DFT results

Formula & Case & Method & Remark & Result \\
\hline
SiHF₂* → SiF₂* + H* on Ir(100) & - & harmonic transition-state theory on optB88-vdW//rev-vdW-DF2 & the same calculation in rev-vdW-DF2 missed its lab check on barriers; the saddle is mainly another motion than the bond's breaking & log10 of the forward rate constant in s⁻¹ at 200 °C 12.0; log10 of the forward rate constant in s⁻¹ at 300 °C 12.1; log10 of the forward rate constant in s⁻¹ at 400 °C 12.1; common logarithm of the rate constant of the back reaction in s⁻¹ per site, at 300 °C and unit coverages 2.0 \\
MoO₂I₂* → MoOI₂* + O* on Mo(110) precovered with 10.7 H/nm² & surface cell area 1.12 nm² & harmonic transition-state theory on RPBE//rev-vdW-DF2 & it may split as it lands; may be too fast, as any rise to the separated fragments isn't counted & log10 of the forward rate constant in s⁻¹ at 200 °C 9.4; log10 of the forward rate constant in s⁻¹ at 300 °C 10.0; log10 of the forward rate constant in s⁻¹ at 400 °C 10.4 \\